{"compound": "Co substituting for Ni at the Σ5 (210)[001] symmetric tilt grain boundary in CsCl-type NiAl", "system": "1.36 solute atoms per nm²", "method": "DFT (r2SCAN)", "remark": "not checked against measurements; the solute's site lies off the boundary plane", "energy of segregation from the same kind of site in bulk NiAl to the most stable site (negative if bound) [eV]": 0.02}